Computed values

| formula | symmetry | system | functional | result | measured |
|---|---|---|---|---|---|
| rocksalt LaAs | Fm-3m, No. 225 | - | DFT-PBEsol | density 6.224 g/cm³; mean distance to the nearest neighbour 3.055 Å; lattice constant a 6.111 Å; mean distance from the As site to its 6 nearest neighbours 3.055 Å | a = 6.14 Å (rock salt) |
| GeNbCSn | Pmm2, No. 25 | - | DFT-PBE | density 6.161 g/cm³; mean distance to the nearest neighbour 2.255 Å; lattice constant a 3.311 Å; lattice constant b 3.737 Å; lattice constant c 6.454 Å; mean distance from the Nb site to its 2 nearest neighbours 2.074 Å | - |
| W2TaGeSi5 | Cm | - | DFT-PBE | density 9.805 g/cm³; mean distance to the nearest neighbour 2.647 Å; lattice constant a 8.683 Å; lattice constant b 3.263 Å; lattice constant c 9.830 Å; β of the conventional cell 112.1 ° | - |
| GaTaCGe | P3m1, No. 156 | - | DFT-PBEsol | density 8.809 g/cm³; mean distance to the nearest neighbour 2.166 Å; lattice constant a 3.148 Å; mean distance from the Ta site to its first shell of neighbours 2.554 Å | - |
| InBN2 | I-42d, No. 122 | - | DFT-PBE | density 6.498 g/cm³; mean distance to the nearest neighbour 1.763 Å; lattice constant a 4.533 Å; lattice constant c 7.643 Å; mean distance from the B site to its 4 nearest neighbours 1.622 Å | - |
| HfTiTaN3 | P3m1, No. 156 | - | DFT-PBE | density 11.58 g/cm³; mean distance to the nearest neighbour 2.191 Å; lattice constant a 3.125 Å; lattice constant c 7.619 Å; mean distance from the Ta site to its 6 nearest neighbours 2.209 Å | - |
| LiSbF6 | R-3, No. 148 | - | DFT-PBEsol | density 3.815 g/cm³; mean distance to the nearest neighbour 1.921 Å; lattice constant a 5.177 Å; lattice constant c 13.65 Å; mean distance from the Sb site to its 6 nearest neighbours 1.906 Å | a = 5.18, c = 13.6 Å (rhombohedral, single crystal, single-crystal X-ray diffraction) |
| Al2SbBi | P-4m2 | - | DFT (LDA) | density 5.381 g/cm³; mean distance to the nearest neighbour 2.669 Å; lattice constant a 4.378 Å; lattice constant c 6.194 Å; mean distance from the Al site to its 4 nearest neighbours 2.682 Å | - |
| In4BP3Sb2 | R3m, No. 160 | - | DFT-PBEsol | density 5.156 g/cm³; mean distance to the nearest neighbour 2.487 Å; lattice constant a 4.150 Å; lattice constant c 52.25 Å; mean distance from the B site to its 4 nearest neighbours 2.395 Å | - |
| Al6N3P2As | P3m1 | - | DFT-r2SCAN | density 3.089 g/cm³; mean distance to the nearest neighbour 2.041 Å; lattice constant a 3.496 Å; lattice constant c 17.31 Å; mean distance from the Al site to its first shell of neighbours 2.102 Å | - |
| α-Sn | Fd-3m | +0.75% biaxial strain in the (001) plane | DFT-r2SCAN | density 5.524 g/cm³; mean distance to the nearest neighbour 2.851 Å; shortest distance from Sn to its first shell of neighbours 2.851 Å; longest distance from Sn to its first shell of neighbours 2.851 Å; strain normal to the (001) plane -0.726 % | unstrained Sn (α (gray), Fd-3m): density = 5.77 g/cm³ (293 K) |
| MgZrO3 | P4mm | - | DFT-r2SCAN | density 3.832 g/cm³; mean distance to the nearest neighbour 2.008 Å; lattice constant a 3.922 Å; lattice constant c 4.606 Å; mean distance from the Zr site to its 5 nearest neighbours 2.033 Å | - |
| ordered WS1.5Te0.5 | P3m1, No. 156 | - | PBE+D3(BJ) | density 8.658 g/cm³; mean distance to the nearest neighbour 2.466 Å; lattice constant a 3.234 Å; lattice constant c 12.53 Å; mean distance from the W site to its 6 nearest neighbours 2.491 Å | - |
| Zn3GeO4 | R3m, No. 160 | - | rev-vdW-DF2 | density 5.545 g/cm³; mean distance to the nearest neighbour 1.989 Å; lattice constant a 3.331 Å; lattice constant c 31.12 Å; mean distance from the Zn site to its 4 nearest neighbours 2.055 Å | - |
| SnO2 | P6222, No. 180 | - | DFT-PBE | density 3.591 g/cm³; mean distance to the nearest neighbour 1.950 Å; lattice constant a 6.030 Å; lattice constant c 6.640 Å; mean distance from the Sn site to its 4 nearest neighbours 1.950 Å | SnO2 (P42/mnm): density = 7 g/cm³ (288 to 298 K) |
| Sn4C3Ge | P3m1 | - | rev-vdW-DF2 | density 6.382 g/cm³; mean distance to the nearest neighbour 2.262 Å; lattice constant a 3.703 Å; lattice constant c 12.78 Å; mean distance from the Sn site to its first shell of neighbours 2.238 Å | - |